threefold-coordinated Si atom (O_3≡Si•) near the interface of SiO₂ on polar 4H-SiC faces, 4.6 Å into the amorphous SiO2 from interface 1, the Si face, (0001), of 4H-SiC against SiO2, total charge 0, reaction: Si-H + NH3 → Si-NH2 + H2 by r²SCAN (remark: one path at one site in one model; an end point may not be fully relaxed; the path dips below its start; not checked against measurements) → E_a,fwd 1.87 eV, E_FS − E_IS -0.49 eV